Task: estimate the HSE result for a vanadium-on-Zn substitution in ZnO (charge +2, spin 1/2, about Cs symmetry, nucleus: Zn with 4 O at 1.93 to 2.11 Å, 3.27 Å from the atom with the most spin, mean of 2 alike) (remark: the isotropic part lacks core polarization).
Answer: ⁶⁷Zn HFC tensor eigenvalue of least magnitude 3.45 MHz, ⁶⁷Zn HFC tensor eigenvalue of intermediate magnitude 3.54 MHz and principal component of A(⁶⁷Zn) with the largest absolute value 4.49 MHz

Q: What does HSE give for Zn on In's site in InGaZnO4 (P2/m) (Ga and Zn ordered in rows, charge +1, spin 1, on the In site with 6 O at a mean 2.19 Å, about Cs symmetry, nucleus: Zn with 6 O at 2.05 to 2.24 Å, part of the defect, 2.09 Å from the atom with the most spin) (remark: the isotropic part lacks core polarization)?
A: The ⁶⁷Zn HFC tensor eigenvalue of least magnitude is -43.7 MHz, the ⁶⁷Zn HFC tensor eigenvalue of intermediate magnitude is -46.7 MHz and the principal component of A(⁶⁷Zn) with the largest absolute value is -55.7 MHz.